Relaxed structures from a DFT study of O2 adsorbed on bare α-Al2O3(1-102)

They can include metastable forms and reference structures, such as a clean host or a free molecule. Learned potentials proposed many of the starting structures, and made any amorphous part.

A slab (Al60O92, net moment 2 μB), relaxed in r2SCAN+rVV10 with the first 50 atoms held:
152
Lattice="10.7983 0 0 0.6738 11.2722 0 0 0 26" pbc="T T F"
O 1.942 0.214 5
O 6.597 0.615 5
O 8.556 2.468 5
O 2.412 2.869 5
O 4.371 4.723 5
O 9.026 5.123 5
O 10.985 6.977 5
O 4.841 7.378 5
O 6.8 9.231 5
O 0.657 9.632 5
Al 8.32 0.701 5.405
Al 1.066 1.7 5.405
Al 4.136 2.955 5.405
Al 7.68 3.955 5.405
Al 10.749 5.21 5.405
Al 3.495 6.209 5.405
Al 6.565 7.464 5.405
Al 10.109 8.464 5.405
Al 2.38 9.719 5.405
Al 5.924 10.718 5.405
O 10.227 0.906 5.92
O 4.373 1.151 5.92
O 6.042 3.16 5.92
O 10.987 3.405 5.92
O 1.858 5.415 5.92
O 6.802 5.66 5.92
O 8.472 7.669 5.92
O 2.618 7.914 5.92
O 4.287 9.924 5.92
O 9.231 10.169 5.92
Al 2.884 0.315 6.686
Al 6.163 1.457 6.686
Al 9.498 2.569 6.686
Al 1.978 3.712 6.686
Al 5.314 4.824 6.686
Al 8.592 5.966 6.686
Al 1.129 7.078 6.686
Al 4.408 8.221 6.686
Al 7.743 9.333 6.686
Al 11.021 10.475 6.686
O 7.975 1.323 7.135
O 1.775 1.754 7.135
O 3.791 3.577 7.135
O 8.389 4.008 7.135
O 10.404 5.831 7.135
O 4.204 6.263 7.135
O 6.22 8.086 7.135
O 10.818 8.517 7.135
O 2.035 10.34 7.135
O 6.633 10.772 7.135
O 5.486 1.725 8.412
O 10.094 2.151 8.412
O 1.302 3.979 8.412
O 5.909 4.406 8.412
O 7.916 6.234 8.412
O 1.724 6.66 8.412
O 3.731 8.488 8.412
O 8.339 8.915 8.412
O 10.345 10.742 8.412
O 4.154 11.17 8.412
Al 8.593 0.927 8.804
Al 1.105 2.052 8.804
Al 4.408 3.182 8.804
Al 7.718 4.307 8.804
Al 11.023 5.437 8.805
Al 3.532 6.561 8.803
Al 6.838 7.69 8.804
Al 10.149 8.815 8.805
Al 2.653 9.944 8.804
Al 5.963 11.07 8.804
O 7.096 0.096 9.497
O 1.234 0.345 9.498
O 2.911 2.35 9.498
O 7.848 2.6 9.497
O 9.525 4.605 9.497
O 3.663 4.854 9.498
O 5.341 6.859 9.497
O 10.278 7.109 9.5
O 1.157 9.112 9.499
O 6.093 9.363 9.497
Al 3.04 0.643 10.191
Al 6.351 1.768 10.19
Al 9.654 2.898 10.19
Al 2.166 4.023 10.192
Al 5.468 5.152 10.191
Al 8.781 6.276 10.191
Al 1.284 7.407 10.198
Al 4.597 8.53 10.189
Al 7.9 9.661 10.191
Al 11.209 10.785 10.191
O 4.849 0.544 10.583
O 9.457 0.97 10.582
O 0.665 2.798 10.583
O 5.272 3.225 10.583
O 7.278 5.052 10.583
O 1.089 5.479 10.585
O 3.095 7.306 10.582
O 7.703 7.733 10.582
O 9.71 9.559 10.584
O 3.519 9.988 10.581
O 2.368 0.94 11.861
O 6.968 1.373 11.859
O 8.983 3.195 11.859
O 2.784 3.625 11.861
O 4.797 5.451 11.86
O 9.397 5.881 11.86
O 0.622 7.701 11.873
O 5.217 8.135 11.858
O 7.229 9.96 11.859
O 1.03 10.39 11.86
Al 5.445 0.127 12.307
Al 8.78 1.237 12.307
Al 1.259 2.381 12.308
Al 4.596 3.491 12.308
Al 7.873 4.633 12.307
Al 0.413 5.754 12.314
Al 3.683 6.891 12.308
Al 7.028 8 12.307
Al 10.309 9.136 12.311
Al 2.84 10.25 12.305
O 10.57 1.544 13.073
O 4.716 1.789 13.075
O 6.384 3.798 13.072
O 0.532 4.044 13.076
O 2.201 6.049 13.079
O 7.145 6.298 13.073
O 8.814 8.307 13.073
O 2.965 8.554 13.066
O 4.63 10.563 13.073
O 9.574 10.808 13.071
Al 3.079 0.993 13.587
Al 6.623 1.995 13.588
Al 9.693 3.25 13.588
Al 2.438 4.247 13.589
Al 5.507 5.505 13.586
Al 9.049 6.501 13.587
Al 1.33 7.753 13.633
Al 4.87 8.759 13.58
Al 7.939 10.013 13.586
Al 0.681 11.014 13.585
O 6.388 0.227 13.994
O 8.346 2.081 13.994
O 2.204 2.479 13.995
O 4.162 4.335 13.997
O 8.813 4.734 13.994
O 10.766 6.586 13.999
O 4.633 6.992 13.995
O 6.591 8.845 13.994
O 11.24 9.25 13.994
O 2.405 11.094 13.998
O 2.139 7.619 15.754
O 2.876 8.456 16.213

A slab (Al60O92, net moment 2 μB), relaxed in r2SCAN+rVV10 with the first 50 atoms held:
152
Lattice="10.7983 0 0 0.6738 11.2722 0 0 0 26" pbc="T T F"
O 1.942 0.214 5
O 6.597 0.615 5
O 8.556 2.468 5
O 2.412 2.869 5
O 4.371 4.723 5
O 9.026 5.123 5
O 10.985 6.977 5
O 4.841 7.378 5
O 6.8 9.231 5
O 0.657 9.632 5
Al 8.32 0.701 5.405
Al 1.066 1.7 5.405
Al 4.136 2.955 5.405
Al 7.68 3.955 5.405
Al 10.749 5.21 5.405
Al 3.495 6.209 5.405
Al 6.565 7.464 5.405
Al 10.109 8.464 5.405
Al 2.38 9.719 5.405
Al 5.924 10.718 5.405
O 10.227 0.906 5.92
O 4.373 1.151 5.92
O 6.042 3.16 5.92
O 10.987 3.405 5.92
O 1.858 5.415 5.92
O 6.802 5.66 5.92
O 8.472 7.669 5.92
O 2.618 7.914 5.92
O 4.287 9.924 5.92
O 9.231 10.169 5.92
Al 2.884 0.315 6.686
Al 6.163 1.457 6.686
Al 9.498 2.569 6.686
Al 1.978 3.712 6.686
Al 5.314 4.824 6.686
Al 8.592 5.966 6.686
Al 1.129 7.078 6.686
Al 4.408 8.221 6.686
Al 7.743 9.333 6.686
Al 11.021 10.475 6.686
O 7.975 1.323 7.135
O 1.775 1.754 7.135
O 3.791 3.577 7.135
O 8.389 4.008 7.135
O 10.404 5.831 7.135
O 4.204 6.263 7.135
O 6.22 8.086 7.135
O 10.818 8.517 7.135
O 2.035 10.34 7.135
O 6.633 10.772 7.135
O 5.487 1.724 8.412
O 10.094 2.151 8.412
O 1.302 3.979 8.412
O 5.91 4.406 8.412
O 7.916 6.234 8.412
O 1.725 6.66 8.412
O 3.731 8.489 8.412
O 8.339 8.915 8.412
O 10.344 10.743 8.412
O 4.154 11.169 8.412
Al 8.592 0.927 8.805
Al 1.105 2.052 8.804
Al 4.409 3.18 8.803
Al 7.719 4.306 8.804
Al 11.022 5.435 8.804
Al 3.534 6.561 8.803
Al 6.838 7.69 8.804
Al 10.148 8.816 8.804
Al 2.652 9.945 8.804
Al 5.964 11.072 8.805
O 7.096 0.096 9.5
O 1.234 0.345 9.498
O 2.912 2.35 9.497
O 7.847 2.599 9.5
O 9.525 4.604 9.498
O 3.663 4.854 9.497
O 5.341 6.859 9.497
O 10.277 7.108 9.498
O 1.156 9.113 9.497
O 6.093 9.363 9.497
Al 3.041 0.643 10.191
Al 6.352 1.768 10.198
Al 9.654 2.896 10.192
Al 2.168 4.022 10.191
Al 5.469 5.152 10.19
Al 8.78 6.276 10.191
Al 1.285 7.406 10.19
Al 4.596 8.532 10.19
Al 7.898 9.661 10.191
Al 11.209 10.787 10.191
O 4.85 0.544 10.584
O 9.455 0.97 10.585
O 0.665 2.798 10.583
O 5.273 3.224 10.582
O 7.279 5.053 10.582
O 1.089 5.478 10.583
O 3.094 7.307 10.582
O 7.703 7.733 10.582
O 9.708 9.561 10.583
O 3.518 9.988 10.583
O 2.369 0.941 11.86
O 6.963 1.377 11.873
O 8.984 3.196 11.861
O 2.786 3.625 11.861
O 4.798 5.451 11.859
O 9.399 5.88 11.86
O 0.615 7.704 11.86
O 5.214 8.135 11.859
O 7.229 9.958 11.86
O 1.03 10.389 11.86
Al 5.451 0.132 12.313
Al 8.773 1.239 12.312
Al 1.26 2.379 12.307
Al 4.6 3.487 12.308
Al 7.873 4.632 12.307
Al 0.412 5.745 12.308
Al 3.689 6.889 12.307
Al 7.026 8 12.307
Al 10.303 9.143 12.308
Al 2.841 10.253 12.308
O 10.573 1.544 13.073
O 4.714 1.786 13.076
O 6.385 3.801 13.069
O 0.534 4.043 13.074
O 2.201 6.052 13.074
O 7.148 6.298 13.073
O 8.816 8.306 13.073
O 2.962 8.552 13.074
O 4.631 10.561 13.074
O 9.576 10.806 13.074
Al 3.078 0.993 13.585
Al 6.618 2 13.632
Al 9.695 3.248 13.588
Al 2.44 4.249 13.586
Al 5.51 5.504 13.583
Al 9.052 6.502 13.587
Al 1.324 7.758 13.589
Al 4.869 8.758 13.587
Al 7.939 10.008 13.587
Al 0.683 11.013 13.587
O 6.389 0.218 13.999
O 8.354 2.078 13.995
O 2.206 2.481 13.998
O 4.162 4.336 13.996
O 8.817 4.734 13.995
O 10.775 6.589 13.995
O 4.633 6.989 13.994
O 6.592 8.84 13.994
O 11.247 9.244 13.995
O 2.406 11.098 13.995
O 5.95 2.541 15.755
O 4.894 2.174 16.204

A slab (Al60O92, net moment 2 μB), relaxed in r2SCAN+rVV10 with the first 50 atoms held:
152
Lattice="10.7983 0 0 0.6738 11.2722 0 0 0 26" pbc="T T F"
O 1.942 0.214 5
O 6.597 0.615 5
O 8.556 2.468 5
O 2.412 2.869 5
O 4.371 4.723 5
O 9.026 5.123 5
O 10.985 6.977 5
O 4.841 7.378 5
O 6.8 9.231 5
O 0.657 9.632 5
Al 8.32 0.701 5.405
Al 1.066 1.7 5.405
Al 4.136 2.955 5.405
Al 7.68 3.955 5.405
Al 10.749 5.21 5.405
Al 3.495 6.209 5.405
Al 6.565 7.464 5.405
Al 10.109 8.464 5.405
Al 2.38 9.719 5.405
Al 5.924 10.718 5.405
O 10.227 0.906 5.92
O 4.373 1.151 5.92
O 6.042 3.16 5.92
O 10.987 3.405 5.92
O 1.858 5.415 5.92
O 6.802 5.66 5.92
O 8.472 7.669 5.92
O 2.618 7.914 5.92
O 4.287 9.924 5.92
O 9.231 10.169 5.92
Al 2.884 0.315 6.686
Al 6.163 1.457 6.686
Al 9.498 2.569 6.686
Al 1.978 3.712 6.686
Al 5.314 4.824 6.686
Al 8.592 5.966 6.686
Al 1.129 7.078 6.686
Al 4.408 8.221 6.686
Al 7.743 9.333 6.686
Al 11.021 10.475 6.686
O 7.975 1.323 7.135
O 1.775 1.754 7.135
O 3.791 3.577 7.135
O 8.389 4.008 7.135
O 10.404 5.831 7.135
O 4.204 6.263 7.135
O 6.22 8.086 7.135
O 10.818 8.517 7.135
O 2.035 10.34 7.135
O 6.633 10.772 7.135
O 5.487 1.725 8.412
O 10.094 2.151 8.412
O 1.302 3.979 8.412
O 5.91 4.406 8.412
O 7.915 6.234 8.412
O 1.725 6.661 8.412
O 3.731 8.489 8.412
O 8.339 8.915 8.412
O 10.345 10.742 8.412
O 4.154 11.169 8.412
Al 8.594 0.926 8.804
Al 1.105 2.052 8.804
Al 4.408 3.181 8.804
Al 7.719 4.307 8.804
Al 11.022 5.436 8.804
Al 3.534 6.561 8.804
Al 6.837 7.691 8.804
Al 10.149 8.817 8.805
Al 2.652 9.945 8.805
Al 5.963 11.07 8.804
O 7.096 0.095 9.497
O 1.233 0.345 9.499
O 2.912 2.349 9.497
O 7.848 2.6 9.497
O 9.525 4.605 9.497
O 3.663 4.854 9.498
O 5.34 6.859 9.497
O 10.277 7.109 9.497
O 1.156 9.114 9.5
O 6.092 9.363 9.498
Al 3.04 0.642 10.192
Al 6.352 1.767 10.191
Al 9.654 2.897 10.19
Al 2.167 4.022 10.19
Al 5.469 5.152 10.19
Al 8.781 6.277 10.19
Al 1.285 7.407 10.191
Al 4.595 8.532 10.191
Al 7.9 9.661 10.191
Al 11.21 10.785 10.198
O 4.85 0.544 10.583
O 9.457 0.97 10.582
O 0.665 2.798 10.582
O 5.274 3.224 10.583
O 7.278 5.053 10.582
O 1.089 5.479 10.582
O 3.094 7.307 10.583
O 7.702 7.733 10.583
O 9.709 9.562 10.584
O 3.515 9.988 10.585
O 2.371 0.942 11.86
O 6.971 1.371 11.86
O 8.982 3.196 11.859
O 2.785 3.626 11.86
O 4.8 5.45 11.86
O 9.398 5.881 11.859
O 0.615 7.704 11.86
O 5.214 8.135 11.86
O 7.227 9.959 11.86
O 1.023 10.395 11.873
Al 5.444 0.125 12.307
Al 8.785 1.232 12.308
Al 1.259 2.377 12.307
Al 4.597 3.491 12.307
Al 7.873 4.635 12.307
Al 0.412 5.745 12.307
Al 3.69 6.889 12.308
Al 7.026 7.998 12.308
Al 10.309 9.15 12.313
Al 2.833 10.257 12.312
O 10.569 1.547 13.068
O 4.719 1.789 13.074
O 6.386 3.798 13.074
O 0.534 4.044 13.073
O 2.202 6.052 13.073
O 7.146 6.297 13.074
O 8.816 8.307 13.074
O 2.962 8.552 13.074
O 4.633 10.562 13.072
O 9.572 10.804 13.076
Al 3.081 0.994 13.587
Al 6.625 1.995 13.586
Al 9.694 3.25 13.583
Al 2.438 4.247 13.587
Al 5.508 5.503 13.588
Al 9.054 6.503 13.587
Al 1.325 7.754 13.587
Al 4.867 8.759 13.587
Al 7.936 10.011 13.585
Al 0.678 11.018 13.632
O 6.391 0.227 13.998
O 8.347 2.081 13.996
O 2.203 2.48 13.995
O 4.162 4.334 13.995
O 8.818 4.735 13.993
O 10.776 6.586 13.994
O 4.633 6.99 13.994
O 6.591 8.843 13.995
O 11.247 9.236 14
O 2.414 11.096 13.995
O 10.139 0.294 15.756
O 9.749 11.223 16.204

A slab (Al60O92, net moment 2 μB), relaxed in r2SCAN+rVV10 with the first 50 atoms held:
152
Lattice="10.7983 0 0 0.6738 11.2722 0 0 0 26" pbc="T T F"
O 1.942 0.214 5
O 6.597 0.615 5
O 8.556 2.468 5
O 2.412 2.869 5
O 4.371 4.723 5
O 9.026 5.123 5
O 10.985 6.977 5
O 4.841 7.378 5
O 6.8 9.231 5
O 0.657 9.632 5
Al 8.32 0.701 5.405
Al 1.066 1.7 5.405
Al 4.136 2.955 5.405
Al 7.68 3.955 5.405
Al 10.749 5.21 5.405
Al 3.495 6.209 5.405
Al 6.565 7.464 5.405
Al 10.109 8.464 5.405
Al 2.38 9.719 5.405
Al 5.924 10.718 5.405
O 10.227 0.906 5.92
O 4.373 1.151 5.92
O 6.042 3.16 5.92
O 10.987 3.405 5.92
O 1.858 5.415 5.92
O 6.802 5.66 5.92
O 8.472 7.669 5.92
O 2.618 7.914 5.92
O 4.287 9.924 5.92
O 9.231 10.169 5.92
Al 2.884 0.315 6.686
Al 6.163 1.457 6.686
Al 9.498 2.569 6.686
Al 1.978 3.712 6.686
Al 5.314 4.824 6.686
Al 8.592 5.966 6.686
Al 1.129 7.078 6.686
Al 4.408 8.221 6.686
Al 7.743 9.333 6.686
Al 11.021 10.475 6.686
O 7.975 1.323 7.135
O 1.775 1.754 7.135
O 3.791 3.577 7.135
O 8.389 4.008 7.135
O 10.404 5.831 7.135
O 4.204 6.263 7.135
O 6.22 8.086 7.135
O 10.818 8.517 7.135
O 2.035 10.34 7.135
O 6.633 10.772 7.135
O 5.487 1.725 8.412
O 10.094 2.151 8.412
O 1.302 3.98 8.412
O 5.91 4.407 8.412
O 7.915 6.234 8.412
O 1.725 6.661 8.412
O 3.732 8.488 8.412
O 8.338 8.915 8.412
O 10.345 10.742 8.412
O 4.154 11.169 8.411
Al 8.593 0.926 8.804
Al 1.105 2.052 8.804
Al 4.409 3.182 8.803
Al 7.719 4.307 8.804
Al 11.021 5.436 8.804
Al 3.535 6.563 8.805
Al 6.837 7.691 8.805
Al 10.148 8.815 8.804
Al 2.654 9.943 8.804
Al 5.963 11.069 8.804
O 7.096 0.095 9.497
O 1.234 0.345 9.497
O 2.912 2.35 9.497
O 7.848 2.599 9.498
O 9.525 4.604 9.497
O 3.664 4.854 9.497
O 5.341 6.86 9.5
O 10.277 7.109 9.498
O 1.156 9.113 9.497
O 6.092 9.363 9.499
Al 3.04 0.643 10.19
Al 6.351 1.767 10.19
Al 9.654 2.897 10.19
Al 2.167 4.023 10.19
Al 5.469 5.152 10.191
Al 8.779 6.278 10.191
Al 1.286 7.406 10.191
Al 4.597 8.531 10.198
Al 7.898 9.66 10.192
Al 11.21 10.785 10.191
O 4.849 0.544 10.582
O 9.458 0.969 10.583
O 0.665 2.799 10.582
O 5.273 3.224 10.582
O 7.279 5.052 10.583
O 1.088 5.479 10.583
O 3.095 7.307 10.584
O 7.7 7.734 10.585
O 9.708 9.561 10.583
O 3.517 9.988 10.582
O 2.369 0.942 11.858
O 6.97 1.371 11.86
O 8.984 3.195 11.86
O 2.784 3.627 11.859
O 4.8 5.449 11.86
O 9.399 5.88 11.86
O 0.614 7.704 11.86
O 5.207 8.14 11.873
O 7.229 9.96 11.86
O 1.03 10.388 11.86
Al 5.443 0.123 12.307
Al 8.781 1.237 12.307
Al 1.26 2.38 12.307
Al 4.596 3.491 12.307
Al 7.874 4.634 12.308
Al 0.412 5.744 12.308
Al 3.695 6.896 12.313
Al 7.017 8.002 12.312
Al 10.303 9.143 12.307
Al 2.845 10.25 12.308
O 10.57 1.544 13.073
O 4.718 1.789 13.073
O 6.387 3.797 13.073
O 0.532 4.043 13.074
O 2.202 6.052 13.074
O 7.147 6.297 13.074
O 8.818 8.307 13.073
O 2.958 8.55 13.076
O 4.63 10.565 13.068
O 9.577 10.806 13.074
Al 3.081 0.995 13.583
Al 6.623 1.993 13.587
Al 9.693 3.249 13.588
Al 2.44 4.249 13.587
Al 5.51 5.5 13.587
Al 9.052 6.504 13.587
Al 1.323 7.756 13.585
Al 4.863 8.763 13.631
Al 7.939 10.011 13.587
Al 0.684 11.012 13.585
O 6.388 0.225 13.995
O 8.346 2.08 13.995
O 2.204 2.481 13.993
O 4.163 4.332 13.994
O 8.818 4.736 13.994
O 10.775 6.589 13.995
O 4.633 6.981 13.999
O 6.598 8.842 13.995
O 11.249 9.245 13.998
O 2.407 11.099 13.996
O 4.2 9.315 15.754
O 3.138 8.968 16.204
